Calculated properties

compound, space group, method, remark, alloy formation energy referenced to the P63/mmc phases of scandium and lanthanum [meV per atom]
La7Sc, P-6m2, PET-OMat-S (machine-learned potential), doubtful: the cell and its end members may not have kept one structure, 21.73
La1 Sc1, Pmma, vdW-DF-C09, doubtful: it includes the strain energy of another functional's geometry, 35.09